Formula; Case; Theory; Remark; Electron barrier from the Fermi level to the oxide's CBM [eV]
amorphous SiO2 sandwiched between W(110) electrodes, with extra oxygen at an areal density of 1.8 atoms/nm²; interface-2; r2SCAN; "one small model of the interface; the same calculation in HSE06 failed its lab check"; 2.57